First-principles data

* AlPS₃Se in P1, biaxially strained by +0.8% in the (001) plane: DFT (PBEsol) strain energy 0.178 meV/atom, average in-plane stress (tensile positive) 0.156 GPa
* TiSnPtS₆ in R3, biaxially strained by +2.4% in the (0001) plane: vdW-DF-C09 (remark: doubtful: the cells may differ in a second way, such as a distortion that only some of them made, so their differences needn't come from the stated change) strain energy 9.517 meV/atom
* Mg₄IrPtAl₂ in P6̄m2: rev-vdW-DF2 density of states within about 0.2 eV of the Fermi energy 0.443 states/eV per atom
* Cu3Au-type Pt₃Cd, biaxially strained by +0.8% in the (001) plane: r2SCAN meta-GGA (remark: without LO-TO splitting) maximum zone-center phonon frequency (no LO-TO splitting) 187 cm⁻¹